ωB97X-D3(BJ) predicts that gaseous SiH(OH)2 (name: hydridodihydroxosilicon) has a lowest Hirshfeld spin population on one hydroxo ligand of 0.09 and a highest Hirshfeld spin population on one hydroxo ligand of 0.10.

ωB97X-D3(BJ) predicts that gaseous ZrCp(OH)3⁻ (doublet, anion of: (cyclopentadienyl)trihydroxozirconium) (remark: the ion is at best metastable) has a lowest Hirshfeld spin population on one hydroxo ligand of 0.03 and a highest Hirshfeld spin population on one hydroxo ligand of 0.05.

ωB97X-D3(BJ) predicts that gaseous NbO(OH)3⁺ (doublet, cation of: trihydroxooxoniobium) has a lowest Hirshfeld spin population on one hydroxo ligand of -0.01 and a highest Hirshfeld spin population on one hydroxo ligand of 0.04.